Simulation summary

- Co₄HfZrSi₄ (Cmmm), +3% biaxial strain in the (001) plane, other dimensions held: PBE average DOS within approximately ±0.2 eV of the Fermi level 0.541 states/eV per atom
- GeBi₂Te₄, 2D sheet: r²SCAN average in-plane Young's modulus of the sheet 85.94 N/m
- TiNbCu₄ (F4̄3m): vdW-DF-cx theoretical electronic band gap 0.00 eV
- Fe₈PtNi₃ (P3̄m1): r²SCAN average DOS within approximately ±0.4 eV of the Fermi level 0.850 states/eV per atom, degree of spin polarisation around E_F -67.77 %, largest atomic spin magnetic moment 3.024 μ_B
- Cd₄HgS₅ (P3m1), P3m1 order with 20% unlike pairs: PBEsol volume per atom 25.0 Å3/atom
- Ca₂CdSnCl₈ (P4mm): PBE0@PBE theoretical electronic band gap 3.71 eV
- NbWAs₂P₂ (Cm): r²SCAN a-axis length 8.924 Å, b 3.324 Å, cell length c 7.621 Å, calculated density 8.137 g cm⁻³, average distance from each atom to its closest neighbor 2.528 Å, β (conventional cell) 118.1 deg
- Tl₈C₄Te₂SeS (R3m), +2% biaxial strain in the (11-20) plane, other dimensions held: HSE06 (remark: doubtful: it includes the strain energy of another functional's geometry) total energy per atom referenced to zero strain -25.98 meV per atom
- TaPtSe₄ (P2/m), at 3 GPa: vdW-DF volume per atom 23.4 Å3/atom
- cubic spinel ZnGa₂O₄, +2.4% uniaxial strain along [111]: HSE06@PBE theoretical electronic band gap 4.12 eV
- PbSrSn₂O₆ (P4mm): LDA (remark: doubtful: it includes the strain energy of another functional's geometry) formation enthalpy -2.17 eV atom⁻¹
- Cs₂MnSn₃O₉ (P6₃/mmc): PBE+U total magnetic moment per atom 0.00 μB per atom
- 1T-CrTe₂: rVV10 N(E_F) 0.529 states/eV per atom, mean magnitude of the group velocity on the Fermi surface 5.113 10⁵ m/s, degree of spin polarisation around E_F 42.96 %, largest atomic spin magnetic moment 2.669 μ_B
- RbFe₂F₇ (Cmmm): r²SCAN largest atomic spin magnetic moment 4.250 μ_B
- Ag₆ZnSi (Pmm2), +2.25% biaxial strain in the (001) plane, other dimensions held: PET-OMat-S (machine-learned potential) total energy per atom referenced to zero strain 9.422 meV per atom, average in-plane stress (tensile positive) 3.705 GPa
- Hf₂TiRuN₄ (Pmmm), at 2 GPa: LDA average DOS within approximately ±0.2 eV of the Fermi level 0.479 states/eV per atom
- TiCo₂Al (P4/mmm): PBE total magnetic moment per atom 0.26 μB per atom; vs experiment: TiCo2Al (Heusler): saturation moment per atom 0.185 μB
- ZrTaC₂ (Pmm2), -1.5% biaxial strain in the (001) plane: PBEsol volume per atom 11.5 Å3/atom
- Tl₂Y₂S₃O (Pm), -2% biaxial strain in the (001) plane: r2SCAN+rVV10 theoretical electronic band gap 1.50 eV
- MgHfFe₂Pt₂ (Imm2): MACE-MPA-0 (machine-learned potential) min. optical phonon freq. at Γ (imag. as negative) 42.17 cm-1
- Hf₂NbN₃ (I4/mmm), +1.2% uniaxial strain along [001]: r²SCAN mean transverse normal strain -0.186 %
- AuAlF₄ (Cmmm): MS2 effective mass of electrons 0.79 m₀
- Hf₂ZrSnO₈ (Pmm2): PBE theoretical minimum direct band gap 2.688 eV
- GeBiGaTe₄, 2D sheet, on the lattice of GeBiSbTe4: r²SCAN (remark: doubtful) work function φ 5.11 eV
- ZrTe₂ (Pa3̄): LDA VRH shear modulus G 20.95 GPa, VRH Young's modulus 57.49 GPa, isotropic Poisson ratio (VRH) 0.372, longitudinal sound velocity v_l (polycrystalline) 3.940 km/s, polycrystalline transverse sound velocity 1.780 km/s, Debye temperature Θ_D from the average sound velocity 194.5 K
- Zr6TiGeO16 (C2), -3.6% biaxial strain in the (001) plane: rigid-ion Morse (force field) (remark: doubtful: the cell isn't fully relaxed) total energy per atom referenced to zero strain 41.92 meV per atom, average in-plane stress (tensile positive) -16.08 GPa
- ZrPtS₄ (P2/m): r2SCAN+D3(BJ) minimum first-shell distance around S 2.417 Å, maximum first-shell bond length around sulfur 2.556 Å
- BaCuSF (P4/nmm), on the lattice of BaCuSeF: WC hole effective mass m_h* harmonically averaged over directions 1.001 m₀
- PdNi2GeSi2 (P4mm), at 4 GPa: PBE average DOS within approximately ±0.4 eV of the Fermi level 0.288 states/eV per atom
- Co₃Pd₂Ni₂ (R3m), +1.6% biaxial strain in the (0001) plane, other dimensions held: PET-OMat-S (machine-learned potential) total energy per atom referenced to zero strain 8.574 meV per atom, average in-plane stress (tensile positive) 6.700 GPa
- SnSe₂, 2D sheet, +3% biaxial strain in its plane: PBEsol IP 6.24 eV
- W₂MoO₉ (Cmmm), +2% biaxial strain in the (010) plane, other dimensions held: vdW-DF-cx total energy per atom referenced to zero strain 17.95 meV per atom, average in-plane stress (tensile positive) 9.035 GPa